{"compound": "tantalum sulfide (Ta3S2)", "space_group": "P2/c", "method": "r2SCAN meta-GGA", "K_0 [GPa]": 114, "modulus of rigidity [GPa]": 67, "tensile modulus [GPa]": 168}